{"formula": "isolated neutral O–Ir diatomic system", "case": "lowest of the calculated electronic states", "xc": "scalar-relativistic r2SCAN", "highest occupied molecular orbital energy at a separation of 0.2 Å [eV]": -5.05, "highest occupied molecular orbital energy at a separation of 0.25 Å [eV]": -5.05, "highest occupied molecular orbital energy at a separation of 0.3 Å [eV]": -4.61, "highest occupied molecular orbital energy at a separation of 0.35 Å [eV]": -4.81, "highest occupied molecular orbital energy at a separation of 0.4 Å [eV]": -4.98, "highest occupied molecular orbital energy at a separation of 0.45 Å [eV]": -5.09}
{"formula": "gaseous ScF⁺", "case": "doublet, cation of: scandium monofluoride", "xc": "ωB97X-D3(BJ)", "Sc Hirshfeld charge [e]": 1.27, "F Hirshfeld charge [e]": -0.27, "unpaired spin population on scandium from Hirshfeld analysis": 1.00, "unpaired spin population on fluorine from Hirshfeld analysis": 0.00}
{"formula": "amorphous GaZnO_x (Ga/Zn = 2/1)", "case": "O atom (of those within 4 Å) whose 1s level changes most at an O vacancy holding one H (charge -1; with two electrons trapped on metals)", "xc": "LAK ΔSCF on r2SCAN geometries", "remark": "not checked against measurements; a learned potential made the glass; without the cell's charged background, about 0.2 eV higher per unit of positive charge; some sites include a lasting rearrangement of the glass; most sites are probably less stable than at charge +1", "average O 1s binding energy shift of 6 sites with respect to the O average in the defect-free film [eV]": -0.39, "O 1s chemical shift with respect to the average O 1s binding energy in the defect-free film, lowest of 6 sites [eV]": -0.97, "O 1s core-level binding energy shift relative to the O average in the defect-free film (maximum over 6 sites) [eV]": 0.62}
{"formula": "gas-phase dissociative electron attachment e⁻ + SnCl3(dmae) → SnCl2(dmae)⁻ + Cl", "case": "dmae: 2-dimethylaminoethoxo", "xc": "PBE0-D3(BJ)//ωB97X-D3(BJ)", "remark": "not checked against measurements", "reaction threshold energy from thermochemistry at 0 K [eV]": 0.59}
{"formula": "bare Rh(111)", "case": "intact adsorbed CO, coverage 1.01 per nm²", "xc": "r2SCAN on r2SCAN+rVV10 geometries", "WF after adsorption [eV]": 5.54}
{"formula": "gas-phase dissociative ionization e⁻ + Si(NMe2)3(OEt) → Si(NMe2)2(OEt) + NMe2⁺ + 2 e⁻", "xc": "r2SCAN-D4//ωB97X-D3(BJ)", "remark": "not checked against measurements; a ground state's spin is unsure; the ion is taken intact, though it has a lower isomer", "reaction threshold energy from thermochemistry at 0 K [eV]": 12.49}
{"formula": "otherwise clean silicon (001)-(2×1) surface", "case": "reaction PH* → P* + H* (decomposition of an adsorbed fragment; the group's H moves to a surface Si atom that is bonded to its site) bridging neighbouring atoms of two dimers in one row (Si and Si), 2.36 nm² surface cell", "xc": "r2SCAN+rVV10", "remark": "other bonds change too; the surface rearranged as it relaxed", "TS distance between the H and Si atoms that become bonded [Å]": 1.72, "R(P-H) in the transition-state geometry, bond broken [Å]": 2.03, "lower bound on the imaginary frequency of the transition state [cm^-1]": 841}
{"formula": "monoclinic indium gallium zinc oxide", "sg": "P2/m", "case": "complex of a H interstitial and substitutional Al on the Ga site (Hᵢ–Al_Ga), Ga and Zn ordered in rows, charge +1, C1 but nearly Cs symmetry, local vibrational mode: the highest of 4, mainly a stretch of O-H", "xc": "PBEsol at r2SCAN's lattice", "harmonic vibrational wavenumber [cm^-1]": 3466}
{"formula": "bare W(110) surface", "case": "reaction Mo(MeCp)(CO)2(NO) → Mo(MeCp)(CO)(NO)* + CO* (Mo(MeCp)(CO)2(NO) = dicarbonyl(methylcyclopentadienyl)(nitrosyl)molybdenum) at a full inhibitor layer of (dimethylamino)trimethylsilane (bound by SiMe3(NMe2) → SiC5H14N* + ½ H2; 2.0 per nm²), 10 Pa gas pressure, 1.48 nm² cell", "xc": "transition-state theory on rev-vdW-DF2//r2SCAN+rVV10", "remark": "not checked against measurements; from a constrained structure, not a true saddle; the inhibitors move aside, over an unknown barrier; the top may be a constrained point on the way into the layer; with estimated vibrations", "Arrhenius activation energy of the reaction from the adsorbed state at 250 °C [eV]": 0.75, "log10 of the rate constant from the adsorbed state in s⁻¹ at 250 °C": 4.8, "log10 of the reaction probability per impingement at T = 250 °C": -9.2}
{"formula": "a regular O atom near the interface of amorphous Al2O3 on β-Ga2O3(-201)", "case": "5.4 Å into the amorphous Al2O3 from interface 2, total charge +1, reaction: O-H → H on another O, sought towards the channel's middle", "xc": "DFT (r2SCAN)", "remark": "one path at one site in one model; the products have a lower arrangement; not checked against measurements", "reverse barrier [eV]": 0.15}
{"formula": "hydroxylated wurtzite ZnO(0001), with 5.6 bridging OH per nm²", "case": "reaction OH* + BuSH → SBu* + H2O (BuSH = butanethiol), 1.08 nm² cell, gas at 10 Pa", "xc": "transition-state theory on ωB97M-V//r2SCAN+rVV10", "remark": "not checked against measurements; an upper limit; the polar slab has an unscreened field; with estimated vibrations", "Arrhenius activation energy for product desorption into the gas phase at 250 °C [eV]": 1.01, "log10 k_des (k_des in s⁻¹) for the gaseous product at 250 °C": 6.1}
{"formula": "ZrO₂ (Pca2₁) doped with Sn at 3.12% of the cation sublattice", "case": "unstressed, one Zr₃₁SnO₆₄ special quasi-random structure, single-domain, long axis labelled 1, positive 3 along the polarization relative to the fluorite parent phase", "xc": "DFT (LDA)", "remark": "not checked against measurements", "piezoelectric constant e33 [C/m2]": -1.86, "piezoelectric constant e31 [C/m2]": -1.40, "piezoelectric constant e32 [C/m2]": -1.76, "piezoelectric constant e15 [C/m2]": -0.21, "piezoelectric constant e24 [C/m2]": 0.73}
{"formula": "one added water molecule (whole or as two hydroxyls) in amorphous In2O3", "case": "at a site beside a void where it rests at charge 0 as two hydroxyls, with O bonded to In at 2.18 Å, In at 2.22 Å, In at 2.27 Å, and O bonded to In at 2.19 Å, In at 2.20 Å, In at 2.35 Å, Fermi level at the conduction band minimum, against water vapour", "xc": "HISS", "remark": "a learned potential made the glass; not checked against measurements, and a related check on crystals missed; without dispersion; one site in one model", "ΔE_f (charge 0) [eV]": -0.84}
{"formula": "NiAl (CsCl prototype), Σ5 (310)[001] symmetric tilt GB, Mn on Ni site", "case": "on a Ni site at a distance of 2.0 Å from the grain boundary plane, 1 solute atom per 0.78 nm² of boundary", "xc": "DFT (r2SCAN)", "remark": "not checked against measurements", "solute binding energy relative to a substitutional site in bulk NiAl, negative if bound [eV]": -0.20}
{"formula": "a Si dangling bond (backed by two N and one O) near the interface of Si4O5N2 on Si(001)", "case": "1.9 Å into the amorphous Si4O5N2 from interface 1, total charge 0, reaction: Si-H + NH3 → Si-NH2 + H2", "xc": "r2SCAN + harmonic transition-state theory", "remark": "one path at one site in one model; a route with other bond changes is lower; an end point may not be fully relaxed; more than one step, with one saddle converged; only H's modes are counted; no tunnelling; not checked against measurements", "deuterium kinetic isotope effect (k_H/k_D) for the backward reaction at 125 °C": 1.5, "deuterium kinetic isotope effect (k_H/k_D) for the backward reaction at 400 °C": 1.8}
{"formula": "adsorption layer of NO on the (210) facet of TiSi (silicon termination, cell edges b < c < a)", "case": "surface cell area 0.97 nm²", "xc": "rev-vdW-DF2", "remark": "not checked against measurements; the surface itself rearranges; a forced packing, past saturation", "adsorption energy per adsorbate averaged over the adlayer, 13.3 per square nanometre, negative if bound [eV]": -1.82}
{"formula": "third transition state in the aqueous cleavage of the Y-O bond of Y(OH)2(H2O)-OY(OH)2(H2O) (a cluster model of Y2O3) by HF with H3O⁺", "case": "3 further explicit waters, etchant at 1 mol/L, its parts already together, a path on which the metal first binds the new group; at this point: Y-O breaks", "xc": "ωB97M-V/SMD//B3LYP-D4", "WBI(Y–O_leaving)": 0.13, "central Y atomic charge (IAO) [e]": 1.58, "IAO partial charge of the leaving oxygen atom [e]": -0.69}
{"formula": "aluminum(III) oxide", "case": "knocked-on oxygen atom, corundum, PKA CN = 4 (Al), N = 190 atoms, T = 0 K, impulse ~3° off [1̄010] and 48° off a PKA→ligand vector, impact parameter b = 0.1 Å for the O atom 2.5 Å ahead", "xc": "r2SCAN molecular dynamics", "remark": "this method missed its lab check in oxides; the damage healed quickly in one run near room temperature", "displacement threshold energy E_d for creating a stable defect of any kind [eV]": 21.6, "threshold displacement energy for Frenkel pair formation (not necessarily involving the struck atom) [eV]": 21.6}
{"formula": "monoclinic hafnium(IV) oxide", "sg": "P2₁/c", "case": "substitutional W on the Hf site (W_Hf), M_tot = 2 μ_B at q = -2, M_tot = 1 μ_B at q = -3, metastable state at q = -3", "xc": "hybrid DFT (HSE06)", "remark": "one charge is never the lowest (negative U); the same atoms are lower as another defect; one charge would lose its carrier to a band; the host also self-traps holes; such values missed their lab check", "emission bandwidth at 0 K for hole capture by a center of charge -3 [eV]": 0.48}
{"formula": "hydroxylated α-cristobalite SiO₂(101) with 4.9 single silanols per nm²", "case": "reaction O-Zr(NMe2)3* + H → O-Zr(NMe2)2(NMeCH2)* + H2 (hydrogen abstraction by a radical; following O-H* + Zr(NMe2)4 → O-Zr(NMe2)3* + HNMe2; the grafted Zr is bonded to one O and one OH of the surface), 1.63 nm² surface cell", "xc": "r2SCAN+rVV10", "remark": "not checked against measurements; no saddle was found", "reaction barrier referenced to the starting point of the path [eV]": 0.00, "ΔE‡_overall, largest rise from any state to a subsequent one, desorption step included [eV]": 0.10}
{"formula": "Pmmn Cu3Al(100) with one adsorbed N atom per cell", "case": "92 Å² surface cell, with the a axis shorter than b", "xc": "DFT (r2SCAN)", "remark": "not checked against measurements", "k∥-conserving fraction of electron reflection": 0.56, "R_inter (fraction of electrons reflected into another band)": 0.43}
{"formula": "splitting of adsorbed CN into C and N adatoms on Co/Si-terminated CoSi(100)", "xc": "optB88-vdW//rev-vdW-DF2", "remark": "the same calculation in rev-vdW-DF2 missed its lab check", "barrier height from the adsorbed reactant to the transition state [eV]": 2.36}
{"formula": "the reaction CH3C(CH)CH3* → CH3C(C)CH3* + H* on Ru(0001)", "xc": "r2SCAN+rVV10//rev-vdW-DF2", "remark": "the same calculation in rev-vdW-DF2 missed its lab check", "barrier height from the adsorbed reactant to the transition state [eV]": 0.11}
{"formula": "gas-phase reaction Sn(NEtMe)2 → Sn(NHMe)(NEtMe) + C2H4", "xc": "r2SCAN-D4//PBE0-D3(BJ)", "remark": "not checked against measurements", "heat of reaction at 298 K (ΔH, negative if exothermic) [kJ/mol]": 76.8}
{"formula": "NH₂/NH-terminated amorphous Si₃N₄ (4.3 NH₂/nm², 4.3 NH/nm²)", "case": "Mo(CO)6 adsorbed on a full inhibitor layer of HCOOH (bound by HCOOH + NH2* → CHO2* + NH3; 4.3 per nm²), less one molecule per cell,, 1.16 nm² supercell", "xc": "ωB97M-V//r2SCAN+rVV10", "remark": "not checked against measurements; one patch of a glass that a learned potential made; the slab has a lower form", "molecular E_ads, negative for exothermic adsorption [eV]": -0.71}
{"formula": "AlN(0001) with θ(NH₂) = 0.75 and θ(NH₃) = 0.25 per top-layer Al atom", "case": "reaction N-H* + MoOCl4 → N-MoOCl3* + HCl, 1.00 nm² supercell", "xc": "optB88-vdW//r2SCAN+rVV10", "remark": "r2SCAN+rVV10 missed its lab check on barriers; an electron probably moves on adsorption; other bonds change too; the adsorbed molecule is an ion; the polar slab has an unscreened field", "activation energy from the adsorbed state [eV]": 0.88}
{"formula": "InGaZnO4 (R3m) with Nb on 11.1% of the Zn sites (1.4×10²¹ cm⁻³)", "case": "crystal with Ga and Zn in separate layers, periodic array of neutral dopants, at the undoped r2SCAN lattice, no spin-orbit coupling", "xc": "TASK on r2SCAN geometries", "remark": "not checked against measurements", "mean energy of the second-lowest majority-spin Nb d level in the conduction band (above the valence band edge) [eV]": 5.86, "bottom of the second-lowest majority-spin Nb d level in the conduction band (above the valence band edge) [eV]": 5.72, "top of the second-lowest majority-spin Nb d level in the conduction band (above the valence band edge) [eV]": 5.94, "filling of the second-lowest majority-spin Nb d level in the conduction band [%]": 0.0, "share on Nb of the second-lowest majority-spin Nb d level in the conduction band [%]": 59}
{"formula": "bare C54-TiSi2(001)", "case": "tricarbonyl(trimethylenemethane)ruthenium adsorbed on a full inhibitor layer of acetylacetone (enol) (bound by Hacac → C5H7O2* + H*; 2.6 per nm²), 1.57 nm² cell, gas at 10 Pa", "xc": "transition-state theory on r2SCAN+rVV10", "remark": "not checked against measurements; the slab has a lower form; with estimated vibrations", "common logarithm of the fraction of sites occupied by the intact molecule at equilibrium at 250 °C, disregarding reactions": -8.7}
{"formula": "isolated slab with 4 metal-atom layers built from bulk ferroelectric Pca21 Hf₀.₅Zr₀.₅O₂ in the (001) orientation", "case": "clean slab, polar axis along c, alternating Hf/Zr layers, in-plane lattice constants optimized, areas and face polarity labels taken from the as-cut slab", "xc": "r2SCAN+rVV10", "remark": "not checked against measurements; the film left that phase as it relaxed, and what it became depends on the search", "interlayer spacing between cation layers 1 and 2 (numbered from the positively polarized surface) [Å]": 2.425, "interlayer spacing between cation layers 2 and 3 (numbered from the positively polarized surface) [Å]": 2.878, "interlayer spacing between cation layers 3 and 4 (numbered from the positively polarized surface) [Å]": 2.425}
{"formula": "interstitial-type O defect in an electrode/dielectric/electrode stack of Ru(0001) and amorphous HfO₂", "case": "interface 2, 1.5 Å from the electrode's surface plane, 10.5×10¹³ /cm²", "xc": "hybrid DFT (HSE06)", "remark": "one site in one model; run without spin; not checked against measurements", "defect formation energy at the electrode Fermi level, referenced to O₂ molecules [eV]": -3.05}
{"formula": "the gas-phase dissociation GeHMe2Cl⁻ → GeHMe2⁻ + Cl", "xc": "ωB97M-V//ωB97X-D3(BJ)", "remark": "not checked against measurements; the ion is at best metastable; a dipole-bound anion wouldn't show in this basis", "ΔE of dissociation at 0 K [eV]": 2.94}
{"formula": "otherwise unpassivated GaN(101̄0) surface", "case": "reaction CH3* + H* → CH4(g) (recombinative desorption) at two bonded surface atoms (Al-CH3 and N-H), 1.32 nm² surface cell", "xc": "r2SCAN+rVV10", "remark": "this method missed its lab check on barriers", "activation energy barrier (E_a) [eV]": 1.90}